Calculated properties

Q: What does r2SCAN meta-GGA give for K2BH4 (P2_1/m) (remark: the crystal is unstable)?
A: The energy to give off H2 is 1.09 eV per molecule.

Q: What does r2SCAN meta-GGA give for sodium barium aluminum hydride (NaBaAlH6) (Pnma)?
A: The energy to give off H2 is 0.62 eV per molecule and the mass that the first step gives off as H2 is 0.78 %.